Simulation summary

At the LDA level, CuPt-ordered Ga2PAs shows a configurational energy relative to the ordered P3m1 structure containing 33% unlike pairs of 0.034 meV per atom.
At the BLYP level, GaAlN2 [P3m1] (P3m1 order with 50% unlike pairs) (remark: doubtful: it includes the strain energy of another functional's geometry) shows a configurational energy relative to the ordered P3m1 structure containing 33% unlike pairs of -0.378 meV per atom.